Within r2SCAN+rVV10, the reaction Ru(tmm)(CO)3 → Ru(tmm)(CO)2* + CO* (Ru(tmm)(CO)3 = tricarbonyl(trimethylenemethane)ruthenium) at a full inhibitor layer of butylamine (bound by BuNH2 → C4H10N* + ½ H2; 6.1 per nm²), less one molecule per cell, on bare (111) face of copper (lateral cell area: 1.48 nm²) (remark: an unconfirmed saddle) is found to have a Bader charge on the reacting Ru atom in the transition state of 0.71 e and a Bader charge on the reacting C atom in the transition state of 0.63 e.
The reaction Ru(tmm)(CO)3 → C7H5O3Ru* + H* (by C-H scission; Ru(tmm)(CO)3 = tricarbonyl(trimethylenemethane)ruthenium) at a full inhibitor layer of benzenethiol (bound by PhSH → C6H5* + S* + ½ H2; 1.9 per nm²) on bare (0001) face of ruthenium (lateral cell area: 1.57 nm²) was studied in r2SCAN+rVV10 (remark: the inhibitors move aside, over an unknown barrier), where its Bader charge on the reacting Ru atom in the transition state equals 0.13 e, its Bader charge on the reacting C atom in the transition state equals -0.34 e and its Bader charge on the reacting H atom in the transition state equals -0.06 e.
Within r2SCAN+rVV10, the reaction Ru(tmm)(CO)3 → Ru(tmm)(CO)2* + CO* (Ru(tmm)(CO)3 = tricarbonyl(trimethylenemethane)ruthenium) at a full inhibitor layer of acetylacetone (enol) (bound by Hacac → C5H7O2* + ½ H2; 3.3 per nm²), less one molecule per cell, on bare Mo(110) (1.54 nm² cell) is found to have a Bader charge on the reacting Ru atom in the transition state of 0.70 e and a Bader charge on the reacting C atom in the transition state of 0.45 e.
The reaction HfCl4 → HfCl3* + Cl* at a full inhibitor layer of acetylacetone (enol) (bound by Hacac + OH* → C5H7O2* + H2O; 2.5 per nm²) on amorphous-like RuO2 layer on Ru(0001) with 3.8 surface OH per nm² (modelling Ru's native oxide) (lateral cell area: 1.57 nm²) was studied in r2SCAN+rVV10 (remark: one patch of a glass that a learned potential made), where its Bader charge on the reacting Ru atom in the transition state equals 1.31 e, its Bader charge on the reacting O atom in the transition state equals -1.12 e, its Bader charge on the reacting Hf atom in the transition state equals 2.57 e and its Bader charge on the reacting Cl atom in the transition state equals -0.49 e.
The reaction O-H* + Ru(tmm)(CO)3 → O-Ru(CO)3(tmm·H)* (Ru(tmm)(CO)3 = tricarbonyl(trimethylenemethane)ruthenium) at a full inhibitor layer of acetylacetone (enol) (bound by Hacac + OH* → C5H7O2* + H2O; 3.6 per nm²), less one molecule per cell, on a-Al2O3 with a surface OH coverage of 7.2 per nm² (lateral cell area: 1.11 nm²) was studied in r2SCAN+rVV10 (remark: an unconfirmed saddle; one patch of a glass that a learned potential made; the slab has a lower form), where its Bader charge on the reacting Ru atom in the transition state equals 1.06 e and its Bader charge on the reacting C atom in the transition state equals -0.21 e.
Within r2SCAN+rVV10, the reaction Ru(tmm)(CO)3 → Ru(tmm)(CO)2* + CO* (with further changes of bonds; Ru(tmm)(CO)3 = tricarbonyl(trimethylenemethane)ruthenium) on clean NiSi(010) facet (space group No. 62 in the Pnma setting, shortest lattice vector b) (lateral cell area: 1.13 nm²) (remark: the slab has a lower form) is found to have a Bader charge on the reacting Ru atom in the transition state of 0.60 e and a Bader charge on the reacting C atom in the transition state of -0.15 e.
The reaction RuO3(OH)* + H2 → RuHO2(OH)2* on amorphous HfO2 with 6.7 OH per nm², carrying the product of O-H* + RuO4 → O-RuO3(OH)* (1.19 nm² cell) was studied in r2SCAN+rVV10 (remark: its electronic state is in doubt; one patch of a glass that a learned potential made; other bonds change too), where its Bader charge on the reacting Ru atom in the transition state equals 2.22 e and its Bader charge on the reacting O atom in the transition state equals -0.99 e.
The reaction Ru(tmm)(CO)3 → Ru(tmm)(CO)2* + CO* (Ru(tmm)(CO)3 = tricarbonyl(trimethylenemethane)ruthenium) at a full inhibitor layer of N,N-dimethylaniline (bound by PhNMe2 → C8H10N* + ½ H2; 2.2 per nm²), less one molecule per cell, on clean TiN(100) (lateral cell area: 1.78 nm²) was studied in r2SCAN+rVV10 (remark: its electronic state is in doubt), where its Bader charge on the reacting Ru atom in the transition state equals 0.70 e and its Bader charge on the reacting C atom in the transition state equals 0.74 e.